Simulation summary

Compound & Symmetry & Functional & Result \\
\hline
AgZnInS3 & Cm & strained cells' levels (r2SCAN, without spin-orbit coupling) & electrons' deformation potential 4.8 eV \\
Nb$_5$Si$_4$(110) & P4$_1$2$_1$2, tetragonal & r2SCAN & work function 4.55 eV \\